Calculated properties

| formula | system | method | singlet-to-triplet electronic energy change [eV] |
|---|---|---|---|
| gaseous Zr(NMe2)2(OH)⁻ | singlet, anion of: bis(dimethylamido)(hydroxo)zirconium | ωB97M-V//ωB97X-D3(BJ) | 0.52 |